DFT results

Compound & Method & Remark & Standard deviation across sites of the energy of a hydroxyl next to two trapped electrons relative to the hydride in charge state -1 [eV] \\
\hline
interstitial H in amorphous InGaZnO4 of low density (5.53 g/cm³) & HSE06 (relaxed in HSE06) & a learned potential made the glass; not checked against measurements; some of its traps are shallow in r2SCAN, and may ionise in a larger cell & 0.32 \\
a-Ga-Zn-O (Ga:Zn = 1:2) containing an H_i defect & r2SCAN meta-GGA & a learned potential made the glass; not checked against measurements; some of its traps are shallow in r2SCAN, and may ionise in a larger cell & 0.25 \\
interstitial H in amorphous In-Zn oxide (In:Zn = 2:1) & r2SCAN meta-GGA & a learned potential made the glass; not checked against measurements; some of its traps are shallow in r2SCAN, and may ionise in a larger cell & 0.55 \\
a-In-Ga-O (In:Ga = 1:1) containing an H_i defect & HISS & a learned potential made the glass; not checked against measurements; some of its traps are shallow in r2SCAN, and may ionise in a larger cell & 0.42 \\